DFT results

Within HSE06-D3(BJ), the band of the O-H stretch of hydrogen-bonded OH bonded to Si (the lower in wavenumber of 2 such; one mode per cell) on a-SiO₂ surface at a coverage of 4.1 OH/nm² (supercell cross-section 1.5 nm²) (remark: one small patch, and a learned potential made the glass) is found to have a bond length averaged over the stretching bonds of 0.975 angstrom. Within r2SCAN+rVV10, the band of the Si-Cl stretch of Cl bonded to Si (mixed with the Si-Si stretch of Si bonded to three Cl and Si; one mode per cell) at the reacting site after the step SiCl2(g) + Cl* → SiCl3* (at a surface Si atom) on Cl-covered Si(001)-2×1 (2.4 nm² cell) (remark: the product may have lower forms) is found to have a bond length averaged over the stretching bonds of 2.045 angstrom, an axial component of the bond's Cartesian interatomic force constant of 14.4 eV/Å² and a fraction of the band's vibrational character from the assigned motion of 50 %.